DFT results

| crystal | case | method | remark | result |
|---|---|---|---|---|
| interstitial indium near the interface between amorphous Al2O3 and the underlying amorphous InGa3Zn2O8 | 1.7 Å into the amorphous InGa3Zn2O8 from interface 1, bonded to 5 O at charge +3, bonded to 3 O + 1 Zn at charge +1 | HSE06 | one site in one model; the glass itself may hold the carrier; includes a wider rearrangement of the stack; not converged with the cell's size; this method missed its lab check | (+3/+1) charge transition level above the VBM of amorphous InGa3Zn2O8 2.83 eV; thermodynamic transition level (+3/+1), energy below the conduction band minimum of amorphous InGa3Zn2O8 0.03 eV; (+3/+1) charge transition level above the VBM of amorphous Al2O3 2.58 eV; thermodynamic transition level (+3/+1), energy below the conduction band minimum of amorphous Al2O3 2.86 eV |
| interstitial oxygen near the interface between amorphous HfO2 and the underlying amorphous InGa3Zn2O8 | 0.0 Å into the amorphous HfO2 from interface 2, bonded to 2 O at charge +2, bonded to 2 Hf + 1 In + 1 Zn at charge -2 | HSE06 | one site in one model; the defect moves or rebonds away from this site; its depth differs with its charge; this method missed its lab check | (+1/0) charge transition level above the VBM of amorphous InGa3Zn2O8 1.03 eV; thermodynamic transition level (+1/0), energy below the conduction band minimum of amorphous InGa3Zn2O8 1.83 eV; (+1/0) charge transition level above the VBM of amorphous HfO2 0.97 eV; thermodynamic transition level (+1/0), energy below the conduction band minimum of amorphous HfO2 4.59 eV |